Calculated properties

With r²SCAN+rVV10, we obtain for tetragonal SrAgAs (space group I41md) an electric field gradient Vzz at As of -10.0 ×10²¹ V/m², an As-site field-gradient asymmetry parameter of 0.26, an absolute value of the nuclear quadrupole coupling constant of arsenic of 75.4 MHz and a position of the highest-frequency peak in the arsenic NQR spectrum of 38.2 MHz. Calculations on Y2In3Ga3 (space group Pmmm) with r²SCAN yield an interband imaginary permittivity ε″ at 3 eV of 12 and an interband imaginary permittivity ε″ at 5 eV of 7.0.